{"formula": "gaseous InCl2(dmae)", "case": "name: dichloro(2-dimethylaminoethoxo)indium", "xc": "binary-encounter-Bethe (BEB) theory on G0W0 levels//ωB97X-D3(BJ)", "remark": "not checked against measurements", "total electron-impact ionization cross section at 70 eV [Å²]": 25.5, "total electron-impact ionization cross section at 100 eV [Å²]": 25.1, "total electron-impact ionization cross section at 200 eV [Å²]": 20.3, "total electron-impact ionization cross section at 500 eV [Å²]": 12.1, "total electron-impact ionization cross section at 1000 eV [Å²]": 7.41}
{"formula": "otherwise clean AlN(10-10)", "case": "reaction Al(CH3)2* + H* → AlCH3* + CH4(g) (elimination from an adsorbed fragment; the group's CH3 leaves with the other site's H) at two bonded surface atoms (Al-H and N-Al(CH3)2), calculated in a cell of 1.23 square nanometers", "xc": "rev-vdW-DF2//r2SCAN+rVV10", "remark": "not checked against measurements; a higher saddle may lie on the way; the forward barrier counts from a state in which a bond has already changed; the saddle covers only a later part of the step; the saddle covers only part of the step; the surface rearranged as it relaxed", "reverse barrier (from the adsorbed products) [eV]": 0.79}